DFT results

DFT-HSE06 run on trigonal PbLiI3 (P3m1, no. 156) finished: calculated band gap = 2.75 eV
DFT-r2SCAN run on cubic Al2CuNi (Fm-3m, no. 225) finished: energy of formation = -0.47 eV/atom
DFT-PBE run on cubic Pb3Ba (Pm-3m, no. 221), (111)-oriented surface finished: surface energy = 0.32 J/m2
DFT-r2SCAN run on tetragonal Mn3TcSb2 (P-4m2, no. 115) finished: volume = 18.1 Å³/atom
DFT-r2SCAN run on BeWN2 (P63mc) finished: volume = 8.9 Å³/atom
DFT-PBE run on tetragonal Al2BaGe2 (I4/mmm, no. 139), (001)-oriented surface finished: work function = 1.85 eV
PBE segregation energy in McLean's isotherm run on Nb-doped Cu (0.15% Nb, grain size d = 90 nm, Σ5(310) GBs) finished: solute left in the grains = 0.022 at%
r²SCAN+rVV10 run on BeGa2Br4 (P21) finished: energy of formation = -0.78 eV/atom
DFT-r2SCAN run on cubic BiPb3F9 (Pm-3m, no. 221) finished: volume = 15.6 Å³/atom
DFT-HSE06 run on Mg3AlP3 (P63mc) finished: calculated least direct gap = 2.12 eV
DFT-r2SCAN run on cubic TiHfBa2O6 (Fm-3m, no. 225), (210)-oriented surface finished: surface energy = 1.29 J/m2
DFT-r2SCAN run on rhombohedral Pt3Ba6Ra2P3 (R3, no. 146), (10-11)-oriented surface finished: surface energy = 0.54 J/m2
r²SCAN+rVV10 run on Lu2O2ICl (P4mm) finished: net moment = 0.00 μB/atom
DFT-r2SCAN run on RaPtP (P21/c) finished: net moment = 0.00 μB/atom
vdW-DF-cx run on tetragonal IF5 (I4mm, no. 107) finished: calculated band gap = 4.59 eV
r²SCAN+rVV10 run on rhombohedral Ca11Te9Cl4 (R-3m, no. 166) finished: energy of formation = -2.13 eV/atom
DFT-r2SCAN run on tetragonal InTh2As (P4/mmm, no. 123) finished: density = 9.04 g/cm³, cohesive energy = 5.14 eV/atom, states at Fermi level = 0.433 per eV per atom
r²SCAN+rVV10 run on half-Heusler PdLuSb finished: calculated band gap = 0.22 eV
r²SCAN+rVV10 run on cubic ThN2H2 (Pa-3, no. 205), (111)-oriented surface finished: ionization energy = 4.55 eV
VASP (PBEsol) run on Si with 35% Ge, doped with 10^20 cm⁻³ Ga, grown at 500 °C (remark: an upper limit) finished: log10 of the compensating charge per cm³ = 12
HSE06 with PBE spin-orbit shift and PBE potential alignment run on Al3InAsSb3 on AlGa3Sb4 (ε = +0%) with cation-first stacking (remark: positive if it keeps its carrier in the second material) finished: valence band offset = 0.293 eV, conduction band offset = -0.172 eV
DFT-r2SCAN run on NaCl-type PuAs finished: volume = 26.5 Å³/atom
DFT-r2SCAN run on Nd2Ni3IrP4 (P-4m2) (remark: 4f moments left out; the magnetic order is undecided) finished: net moment = 0.00 μB/atom
DFT-r2SCAN run on rhombohedral AlRu4Si3 (R3, no. 146) finished: calculated band gap = 0.00 eV